## Ga2Ni4LaSr2 (#12)
r²SCAN results
incompressibility: 52 GPa